Crystal; Symmetry; Theory; Result
monoclinic copper manganese bromide Cu5MnBr12; No. 12; r²SCAN+U+rVV10; "mean Cu Bader volume 12.1 Å^3; mean Mn Bader volume 12.1 Å^3; mean Br Bader volume 31.7 Å^3"
rhombohedral sodium yttrium gallium chloride Na2YGaCl6; No. 146; r²SCAN+rVV10; "mean Na Bader volume 9.2 Å^3; mean Y Bader volume 14.1 Å^3; mean Ga Bader volume 24.0 Å^3; mean Cl Bader volume 34.6 Å^3"
monoclinic C7H4AgBrO3; No. 14; r²SCAN+rVV10; "mean Ag Bader volume 19.9 Å^3; mean H Bader volume 4.9 Å^3; mean C Bader volume 8.8 Å^3; mean O Bader volume 15.5 Å^3; mean Br Bader volume 34.1 Å^3"
In11Se16; P-4m2; r²SCAN+rVV10; "mean In Bader volume 18.5 Å^3; mean Se Bader volume 32.7 Å^3"